First-principles data

PBEsol on HSE06 geometries gives a defect pair of a carbon-on-oxygen substitution and a tantalum-on-zirconium substitution in monoclinic ZrO₂ (charge 0, spin 1/2, on the O site with 4 Zr at a mean 2.21 Å, about C1 symmetry, nucleus: O with 4 Zr at 2.15 to 2.27 Å, 2.76 Å from the atom with the most spin) (remark: this charge is never the stable one) a ¹⁷O isotropic hyperfine coupling constant of -3.74 MHz, an axial component of the ¹⁷O hyperfine tensor, (A∥ − A_iso)/2 of -3.91 MHz, a ¹⁷O quadrupole coupling constant of -0.66 MHz and a Voronoi spin population of the atom of 0.025 electrons.
r2SCAN on HSE06 geometries gives a defect pair of an aluminum-on-hafnium substitution and an aluminum-on-zirconium substitution in HfZrO₄ [No. 7] (polar orthorhombic phase, Hf and Zr in alternate (001) planes, charge -1, spin 1/2, about C1 symmetry, nucleus: O with 1 Al at 1.95 Å, 1 Hf at 2.04 Å and 1 Zr at 2.17 Å, 2.46 Å from the atom with the most spin) (remark: this charge is never the stable one; in a test radical the isotropic part was over 25% off the all-electron value) a ¹⁷O isotropic hyperfine coupling constant of -26.2 MHz and an axial component of the ¹⁷O hyperfine tensor, (A∥ − A_iso)/2 of -21.9 MHz.
r2SCAN on HSE06 geometries gives a defect pair of a lanthanum-on-hafnium substitution and a sulfur-on-oxygen substitution in monoclinic HfO₂ (charge 0, spin 1/2, on the O site with 3 Hf at a mean 2.08 Å, about C1 symmetry, nucleus: O with 3 Hf at 2.09 to 2.23 Å and 1 La at 2.42 Å, 3.01 Å from the atom with the most spin) (remark: this charge is never the stable one; in a test radical the isotropic part was over 25% off the all-electron value) a ¹⁷O isotropic hyperfine coupling constant of -8.06 MHz and an axial component of the ¹⁷O hyperfine tensor, (A∥ − A_iso)/2 of -4.13 MHz.
PBEsol on HSE06 geometries gives S on O's site in MgO [Fm-3m] (charge +3, spin 1/2, about C1 symmetry, nucleus: O with 1 S at 1.69 Å and 4 Mg at 2.08 to 2.30 Å, 1.69 Å from the atom with the most spin) (remark: this charge is never the stable one) a ¹⁷O isotropic hyperfine coupling constant of 0.36 MHz, an axial component of the ¹⁷O hyperfine tensor, (A∥ − A_iso)/2 of -4.11 MHz, a ¹⁷O quadrupole coupling constant of -12.4 MHz and a Voronoi spin population of the atom of 0.018 electrons.
DD-PBE0 on HSE06 geometries gives Ga on Al's site next to Ga on Al's site in α-Al2O3 [R-3c] (charge -1, spin 1/2, about C1 symmetry, nucleus: O with 3 Al at 1.81 to 1.93 Å, 2.27 Å from the atom with the most spin) (remark: this charge is never the stable one) a ¹⁷O isotropic hyperfine coupling constant of -59.1 MHz, an axial component of the ¹⁷O hyperfine tensor, (A∥ − A_iso)/2 of -5.93 MHz, a ¹⁷O quadrupole coupling constant of 2.42 MHz and a Voronoi spin population of the atom of 0.043 electrons.
r2SCAN on HSE06 geometries gives a defect pair of a gallium-on-silicon substitution and a lithium interstitial defect in α-quartz SiO₂ (charge +1, spin 1/2, about C1 symmetry, nucleus: O with 1 Si at 1.70 Å and 1 Ga at 1.93 Å, with the most spin) (remark: HSE06, which gave the structure, may spread the hole too far; in a test radical the isotropic part was over 25% off the all-electron value) a ¹⁷O isotropic hyperfine coupling constant of -83.5 MHz and an axial component of the ¹⁷O hyperfine tensor, (A∥ − A_iso)/2 of -106 MHz.
HSE predicts that a beryllium-on-indium substitution in bixbyite In₂O₃ (charge 0, spin 1/2, on the In site with 6 O at a mean 2.19 Å, about C1 symmetry, nucleus: O with 4 In at 2.16 to 2.28 Å, 2.62 Å from the atom with the most spin) (remark: a lower, rearranged state exists) has a ¹⁷O isotropic hyperfine coupling constant of -15.3 MHz, an axial component of the ¹⁷O hyperfine tensor, (A∥ − A_iso)/2 of -15.8 MHz, a ¹⁷O quadrupole coupling constant of -1.15 MHz, an EFG asymmetry parameter η of 0.31, a Voronoi spin population of the atom of 0.088 electrons and a s contribution to the site's PAW-sphere spin magnetisation of 0.003 electrons.
PBEsol on HSE06 geometries predicts that a defect pair of a fluorine-on-oxygen substitution and a germanium-site vacancy in quartz-type GeO₂ (charge 0, spin 1/2, about C1 symmetry, nucleus: O with 2 Ge at 1.74 to 1.75 Å, 2.88 Å from the atom with the most spin) has a ¹⁷O isotropic hyperfine coupling constant of -7.33 MHz, an axial component of the ¹⁷O hyperfine tensor, (A∥ − A_iso)/2 of -3.06 MHz, a ¹⁷O quadrupole coupling constant of -7.33 MHz and a Voronoi spin population of the atom of 0.018 electrons.